Simulation summary

Q: What does DFT-HSE06 give for orthorhombic BiAlO3 (Pcca)?
A: The computed direct band gap is 3.54 eV, the computed energy gap including spin-orbit interaction is 3.26 eV and the computed minimum direct band gap with spin-orbit coupling is 3.30 eV.

Q: What does r2SCAN+U+rVV10 give for monoclinic K2WCl4F2 (C2/m)?
A: The E_hull is 0.0 meV per atom and the volumetric mass density is 3.68 g/cc.